Simulation summary

Calculations on a (101̄)-oriented BaIrAs₂ surface (P2₁/m) with r2SCAN yield a vacuum work function of 3.9 eV.
With HSE06, we obtain for Li₂MgSiTe₄ (Pc) a calculated min. direct gap of 2.63 eV and a calculated fundamental gap including spin–orbit effects of 2.25 eV.
Calculations on a (001)-oriented rubidium perchlorate surface (I4₁/amd) with r2SCAN+rVV10 yield a VBM depth below vacuum (semi-local functional) of 7.37 eV and a depth of the conduction band minimum below the vacuum level in semilocal DFT of 0.92 eV.
With r2SCAN, we obtain for V5S8 (C2/m) a volume of 19 A^3/atom.